CaLa2PdO6 (P21/c) by r²SCAN+SOC → valence-band spin splitting 0.00 meV, α (VB spin splitting) 0.00 eV Å, spin splitting ΔCB 0.00 meV, conduction-band spin-splitting constant α 0.00 eV Å
CdHgSe2 (P3m1, No. 156) by r²SCAN+SOC → valence-band spin splitting 0.00 meV, α (VB spin splitting) 0.18 eV Å, spin splitting ΔCB 7 meV, conduction-band spin-splitting constant α 1.5 eV Å
C12H9CdN3O4 (P-1, No. 2) by r²SCAN+SOC → valence-band spin splitting 0.00 meV, α (VB spin splitting) 0.00 eV Å, spin splitting ΔCB 0.00 meV, conduction-band spin-splitting constant α 0.00 eV Å
C11H20N2O3 (P1, No. 1) by r²SCAN+SOC → valence-band spin splitting 3 meV, spin splitting ΔCB 0.00 meV
chalcopyrite copper aluminium disulphide (I-42d, No. 122) by r²SCAN+SOC → valence-band spin splitting 0.00 meV, spin splitting ΔCB 0.00 meV
NaB13C2 (Imma, No. 74) by r²SCAN+SOC → valence-band spin splitting 0.00 meV, α (VB spin splitting) 0.00 eV Å, spin splitting ΔCB 0.00 meV, conduction-band spin-splitting constant α 0.00 eV Å
BaGeSe3 (C2/m, No. 12) by r²SCAN+SOC → valence-band spin splitting 0.00 meV, α (VB spin splitting) 0.00 eV Å, spin splitting ΔCB 0.00 meV, conduction-band spin-splitting constant α 0.00 eV Å
C13H14CdCl2N2 (P2/c, No. 13) by r²SCAN+SOC → valence-band spin splitting 0.00 meV, α (VB spin splitting) 0.00 eV Å, spin splitting ΔCB 0.00 meV, conduction-band spin-splitting constant α 0.00 eV Å
ZnMgTeSe (R3m, No. 160) by r²SCAN+SOC → valence-band spin splitting 0.00 meV, spin splitting ΔCB 0.00 meV, conduction-band spin-splitting constant α 0.07 eV Å
InAuGeSe3 (Cmcm, No. 63) by r²SCAN+SOC → valence-band spin splitting 0.00 meV, α (VB spin splitting) 0.00 eV Å, spin splitting ΔCB 0.00 meV, conduction-band spin-splitting constant α 0.00 eV Å
C13H14N3O4P (C2) by r²SCAN+SOC → valence-band spin splitting 0.00 meV, spin splitting ΔCB 0.00 meV
HfP2O7 (hafnium diphosphate) (P2_1/c, No. 14) by r²SCAN+SOC → valence-band spin splitting 0.00 meV, α (VB spin splitting) 0.00 eV Å, spin splitting ΔCB 0.00 meV, conduction-band spin-splitting constant α 0.00 eV Å
ReNa5N4 (Pmmn, No. 59) by r²SCAN+SOC → valence-band spin splitting 0.00 meV, α (VB spin splitting) 0.00 eV Å, spin splitting ΔCB 0.00 meV, conduction-band spin-splitting constant α 0.00 eV Å
HgS (mercury(II) sulfide) (Pmn2_1, No. 31) by r²SCAN+SOC → valence-band spin splitting 0.00 meV, spin splitting ΔCB 0.00 meV, conduction-band spin-splitting constant α 0.11 eV Å
Rb2SbBr5 (I4mm, No. 107) by r²SCAN+SOC → valence-band spin splitting 8 meV, α (VB spin splitting) 0.13 eV Å, spin splitting ΔCB 10 meV, conduction-band spin-splitting constant α 0.16 eV Å
TaRb2OCl5 (I4mm, No. 107) by r²SCAN+SOC → valence-band spin splitting 0.00 meV, spin splitting ΔCB 0.00 meV
SnHgTl2I4 (C2/m, No. 12) by r²SCAN+SOC → valence-band spin splitting 0.00 meV, α (VB spin splitting) 0.00 eV Å, spin splitting ΔCB 0.00 meV, conduction-band spin-splitting constant α 0.00 eV Å
Sr3CaN2I2 (Cm) by r²SCAN+SOC → valence-band spin splitting 0.00 meV, spin splitting ΔCB 0.00 meV
HfTcPtAl (F-43m) by r²SCAN+SOC → valence-band spin splitting 17 meV, spin splitting ΔCB 7 meV
C9H13ClN2O6 (P21) by r²SCAN+SOC → valence-band spin splitting 0.00 meV, spin splitting ΔCB 0.00 meV
GeH3SCl3 (Cm, No. 8) by r²SCAN+SOC → valence-band spin splitting 5 meV, α (VB spin splitting) 0.20 eV Å, spin splitting ΔCB 74 meV, conduction-band spin-splitting constant α 0.87 eV Å
Rb2GeI2Cl2 (I4/mmm, No. 139) by r²SCAN+SOC → valence-band spin splitting 0.00 meV, α (VB spin splitting) 0.00 eV Å, spin splitting ΔCB 0.00 meV, conduction-band spin-splitting constant α 0.00 eV Å
VAgK2S4 (Fddd, No. 70) by r²SCAN+SOC → valence-band spin splitting 0.00 meV, α (VB spin splitting) 0.00 eV Å, spin splitting ΔCB 0.00 meV, conduction-band spin-splitting constant α 0.00 eV Å
RbKIn2I4 (P2/m) by r²SCAN+SOC → valence-band spin splitting 0.00 meV, α (VB spin splitting) 0.00 eV Å, spin splitting ΔCB 0.00 meV, conduction-band spin-splitting constant α 0.00 eV Å
CeBr2Cl6 (C2/c, No. 15) by r²SCAN+SOC → valence-band spin splitting 0.00 meV, α (VB spin splitting) 0.00 eV Å, spin splitting ΔCB 0.00 meV, conduction-band spin-splitting constant α 0.00 eV Å
TlHSeO3 (P-1, No. 2) by r²SCAN+SOC → valence-band spin splitting 0.00 meV, α (VB spin splitting) 0.00 eV Å, spin splitting ΔCB 0.00 meV, conduction-band spin-splitting constant α 0.00 eV Å
ScAlN2 (Pmc21) by r²SCAN+SOC → valence-band spin splitting 0.00 meV, spin splitting ΔCB 0.00 meV
Y2SrS4 (Fd-3m, No. 227) by r²SCAN+SOC → valence-band spin splitting 0.00 meV, α (VB spin splitting) 0.00 eV Å, spin splitting ΔCB 0.00 meV, conduction-band spin-splitting constant α 0.00 eV Å
C4H11BBrF4N (P2_1/m, No. 11) by r²SCAN+SOC → valence-band spin splitting 0.00 meV, α (VB spin splitting) 0.00 eV Å, spin splitting ΔCB 0.00 meV, conduction-band spin-splitting constant α 0.00 eV Å
Sr2CN2Cl2 (C2/m, No. 12) by r²SCAN+SOC → valence-band spin splitting 0.00 meV, α (VB spin splitting) 0.00 eV Å, spin splitting ΔCB 0.00 meV, conduction-band spin-splitting constant α 0.00 eV Å
I-copper tungsten selenide by r²SCAN+SOC → valence-band spin splitting 0.00 meV, α (VB spin splitting) 0.09 eV Å, spin splitting ΔCB 39 meV, conduction-band spin-splitting constant α 0.47 eV Å
KF4 (P4/mbm, No. 127) by r²SCAN+SOC → valence-band spin splitting 0.00 meV, α (VB spin splitting) 0.00 eV Å, spin splitting ΔCB 0.00 meV, conduction-band spin-splitting constant α 0.00 eV Å